{"formula": "rhombohedral bismuth telluride", "sg": "R-3m", "case": "Mo_i", "xc": "DD-RSH-CAM", "r_min(Mo–Te), charge state q = +3 [Å]": 2.84, "r_min(Mo–Te), charge state q = +1 [Å]": 2.89}